PBE0-D3(BJ)//ωB97X-D3(BJ) gives the gas-phase dissociation VH(vinyl)3 → V(vinyl)3 + H (remark: not checked against measurements) a dissociation energy at 0 K of 1.85 eV.
PBE0-D3(BJ)//ωB97X-D3(BJ) gives the gas-phase dissociation CrO2(OH)(OiPr) → CrO2(OH) + OiPr (remark: not checked against measurements; the double hybrid and the other functionals disagree) a dissociation energy at 0 K of 2.97 eV.
CCSD(T)//ωB97X-D3(BJ) predicts that F atom loss from gaseous IrF(CO)3 to form Ir(CO)3 (remark: not checked against measurements) has a dissociation energy at 0 K of 4.73 eV.
r2SCAN-D4//ωB97X-D3(BJ) predicts that the gas-phase dissociation Zr(OMe)4(SMe2) → Zr(OMe)3(SMe2) + OCH3 (remark: not checked against measurements) has a dissociation energy at 0 K of 4.58 eV.
CCSD(T)//ωB97X-D3(BJ) predicts that the gas-phase dissociation TiF4(PH3) → TiF4 + PH3 (remark: not checked against measurements; some of this molecule's thresholds have a large triples correction) has a dissociation energy at 0 K of 0.23 eV.
PBE0-D3(BJ)//ωB97X-D3(BJ) predicts that the gas-phase dissociation S(OH)(OtBu) → S(OtBu) + OH (remark: not checked against measurements) has a dissociation energy at 0 K of 3.01 eV.
CCSD(T)//ωB97X-D3(BJ) gives the gas-phase dissociation TiCp(OH)2 → Ti(OH)2 + Cp (remark: not checked against measurements) a dissociation energy at 0 K of 4.23 eV.
PBE0-D3(BJ)//ωB97X-D3(BJ) gives the gas-phase dissociation TeMe(OSiMe3) → Te(OSiMe3) + CH3 (remark: not checked against measurements) a dissociation energy at 0 K of 2.22 eV.
CCSD(T)//ωB97X-D3(BJ) gives the gas-phase dissociation Sc(SiMe3)Cl2 → ScCl2 + SiMe3 (remark: not checked against measurements) a dissociation energy at 0 K of 2.63 eV.
B2GP-PLYP-D3(BJ)//ωB97X-D3(BJ) predicts that the gas-phase dissociation La(allyl)3 → La(allyl)2 + allyl (remark: not checked against measurements) has a dissociation energy at 0 K of 3.12 eV.
B2GP-PLYP-D3(BJ)//ωB97X-D3(BJ) predicts that the gas-phase dissociation ScCl2(NEt2) → ScCl(NEt2) + Cl (remark: not checked against measurements) has a dissociation energy at 0 K of 5.42 eV.
CCSD(T)//ωB97X-D3(BJ) gives InCl2(NC4H8)(g) dissociating to InCl2(g) and NC4H8(g) (ligand: pyrrolidino) (remark: not checked against measurements) a dissociation energy at 0 K of 2.46 eV.
PBE0-D3(BJ)//ωB97X-D3(BJ) predicts that the gas-phase dissociation CoEt(CO)4 → CoEt(CO)3 + CO (remark: not checked against measurements) has a dissociation energy at 0 K of 1.02 eV.
ωB97M-V//ωB97X-D3(BJ) predicts that the gas-phase dissociation AsMe2(NiPr2) → AsMe(NiPr2) + CH3 (remark: not checked against measurements) has a dissociation energy at 0 K of 2.64 eV.
PBE0-D3(BJ)//ωB97X-D3(BJ) predicts that the gas-phase dissociation Pt(C2Me2)(CO)2 → Pt(C2Me2)(CO) + CO (C2Me2: 2-butyne) (remark: not checked against measurements) has a dissociation energy at 0 K of 1.54 eV.
CCSD(T)//ωB97X-D3(BJ) gives the gas-phase dissociation MoOCl(OiPr) → MoCl(OiPr) + O (remark: not checked against measurements; some of this molecule's thresholds have a large triples correction) a dissociation energy at 0 K of 6.87 eV.